- Ag₈CuMg₁₅Ga₇TiS₃₂ (space group P1, No. 1): r2SCANh calculated band gap 1.49 eV
- TiWFe₄BeSi (space group I4₁md, No. 109): HSE calculated least direct gap 1.09 eV, calculated band gap with spin-orbit coupling 1.00 eV
- BaCaTiO₄ (space group P2₁/c, No. 14): r²SCAN energy of formation -3.30 eV/atom
- Sc₃Ni₇B₂ (space group R3̄m, No. 166): r²SCAN shear modulus 82 GPa, Young's modulus 212 GPa
- LiRuO3 (space group C2/m): r²SCAN bulk modulus 92 GPa
- Cs₆Pb₅InBr₁₈(2̄12) slab (space group P1̄, No. 2): r2SCAN+rVV10 (remark: perhaps lowered by a distortion) surface energy 0.23 J/m2
- SnGe₃(SeO₃)₈(001) slab (space group P1̄, No. 2): r2SCAN+rVV10 surface energy 0.78 J/m2
- MnFe2Co (space group I4/mmm), dilute Cu solute: r²SCAN heat of solution of Cu -0.17 eV, heat of solution of Cu at saturation 0.05 eV, change of volume by one atom of Cu 1.3 Å³, excess of the heat at saturation over that from the element 0.22 eV
- KNi₂GaO₆ (space group P3̄1m, No. 162): r2SCAN+U net moment 0.00 μB/atom
- Ni3Si (space group I-4): r²SCAN shear modulus 59 GPa, Young's modulus 161 GPa; vs experiment: Ni3Si (Pm-3m): Young's modulus 139.3 GPa
- ZrTaN (space group P3m1, No. 156): r²SCAN energy of formation -1.17 eV/atom
- Pb₃Bi₂₄ThTe₁₂Se₁₂S₄ (space group Cm, No. 8): r2SCAN+rVV10 volume 31.8 Å³/atom
- CuSb (space group P21/m): r²SCAN energy of formation 0.07 eV/atom
- Cu(O₂)₂(010) slab (space group Pnnm, No. 58): r2SCAN+U+rVV10 surface energy 0.83 J/m2
- NiV₂O₆ (nickel metavanadate) (space group C2/m, No. 12): r2SCAN+U energy of formation -2.09 eV/atom
- TeSe (space group P3₁21, No. 152): HSE calculated least direct gap 1.09 eV; vs experiment: Se0.5Te0.5 (alloy, P3121): optical gap 0.75 eV (approximate, nominal composition, optical absorption)